Computed values

According to r2SCAN, Pa2CuC2 (I4/mmm) has a theoretical density of 11.57 g/cm^3, an E_compound − E_competing phases of 72 meV per atom, a cohesive energy of 6.76 eV/atom and a DOS at the Fermi level of 0.70 per eV per atom. At the r2SCAN level, Ta2PtSn3 (P3m1) shows a theoretical density of 10.36 g/cm^3, an E_compound − E_competing phases of 87 meV per atom, a cohesive energy of 5.43 eV/atom and a DOS at the Fermi level of 0.43 per eV per atom. According to r2SCAN, Mn3Pd (Pm-3n) has a theoretical density of 7.64 g/cm^3, an E_compound − E_competing phases of 25 meV per atom, a cohesive energy of 3.69 eV/atom and a DOS at the Fermi level of 0.44 per eV per atom. According to r2SCAN+rVV10, RbBC8 (P-62m) has a theoretical density of 2.31 g/cm^3, an E_compound − E_competing phases of 23 meV per atom and a cohesive energy of 6.97 eV/atom. At the r2SCAN+rVV10 level, KNaHgSn (P21/m) shows a theoretical density of 4.93 g/cm^3, an E_compound − E_competing phases of 39 meV per atom, a cohesive energy of 1.84 eV/atom and a DOS at the Fermi level of 0.09 per eV per atom. According to r2SCAN, Rb3K(BF4)4 (Pm) has a theoretical density of 3.02 g/cm^3, an E_compound − E_competing phases of 1 meV per atom and a cohesive energy of 5.00 eV/atom. At the r2SCAN level, GeMo2N4 (Pca2_1) (NSP calculation) shows a theoretical density of 6.95 g/cm^3, a cohesive energy of 5.23 eV/atom and a DOS at the Fermi level of 0.308 per eV per atom. At the r2SCAN level, Sc3ZrN (P3m1) shows a theoretical density of 4.14 g/cm^3, an E_compound − E_competing phases of 58 meV per atom, a cohesive energy of 5.34 eV/atom and a DOS at the Fermi level of 0.82 per eV per atom. According to r2SCAN, MgNi3P2 (Amm2) has a theoretical density of 5.49 g/cm^3, an E_compound − E_competing phases of 49 meV per atom, a cohesive energy of 4.30 eV/atom and a DOS at the Fermi level of 0.55 per eV per atom. At the r2SCAN level, VW (Pm-3m) shows a theoretical density of 13.53 g/cm^3, a cohesive energy of 6.40 eV/atom and a DOS at the Fermi level of 0.859 per eV per atom. At the r2SCAN level, Mg2Hf3Ta2N8H2 (P-3m1) shows a theoretical density of 9.90 g/cm^3 and a cohesive energy of 6.19 eV/atom. According to r2SCAN+rVV10, Bi2Cd2Mn3In2Ga2Te8 (Pmm2) has a theoretical density of 5.72 g/cm^3, an E_compound − E_competing phases of 79 meV per atom and a cohesive energy of 2.96 eV/atom.